DFT results

[ωB97X-D3(BJ)] gaseous Ti(N(SiH3)2)(N(CH3)2)3: dipole moment = 2.82 D
[rev-vdW-DF2] gaseous Y(ptac)3(bipy), from the crystal with space group P-1, 2 formula units per primitive cell, hypothetical packing copied from the Er analogue: dipole moment = 13.67 D, mean Y-O bond length = 2.314 Å, mean Y-N bond length = 2.548 Å
[ωB97X-D3(BJ)] gaseous RuH(chd)(SH)(CO)2, chd: 1,3-cyclohexadiene (remark: a species has a lower, rearranged form): dipole moment = 4.06 D
[ωB97X-D3(BJ)] gaseous TaCp2(OH)3: dipole moment = 2.22 D
[ωB97X-D3(BJ)] gaseous IrH(NH2)Cp: dipole moment = 2.24 D
[PBE0-D3(BJ)] gaseous W(SiMe3)F5: dipole moment = 3.47 D
[ωB97X-D3(BJ)] gaseous RuH(SiCl3)(CO)3: dipole moment = 4.09 D
[ωB97X-D3(BJ)] gaseous Al(CH3)(NH2)Cl: dipole moment = 2.40 D
[ωB97X-D3(BJ)] gaseous WH2(PH2)Cp: dipole moment = 2.43 D
[ωB97X-D3(BJ)] gaseous RhHCpBr: dipole moment = 6.14 D
[ωB97X-D3(BJ)] gaseous W(CH3CH(CH3)O)Br4: dipole moment = 5.19 D
[ωB97X-D3(BJ)] gaseous RhH(hfac)(OH)(CO), hfac: hexafluoroacetylacetonate (remark: a species has a lower, rearranged form): dipole moment = 1.36 D
[ωB97X-D3(BJ)] gaseous RuH(SiH3)(cod)(CO)2, cod: 1,5-cyclooctadiene: dipole moment = 4.45 D
[ωB97X-D3(BJ)] gaseous NbH(O)Cp2: dipole moment = 3.45 D
[ωB97M-V without VV10//ωB97X-D3(BJ)] gaseous As(OH)(OiPr)2, name: hydroxydiisopropoxyarsine: dipole moment = 2.22 D
[ωB97X-D3(BJ)] gaseous Co(SiCl3)Cl (remark: a ground state's spin is unsure): dipole moment = 0.44 D
[ωB97X-D3(BJ)] gaseous SiI3CH3: dipole moment = 1.63 D
[ωB97X-D3(BJ)] gaseous Re(CH3N(CH3)NH)Cl4: dipole moment = 6.57 D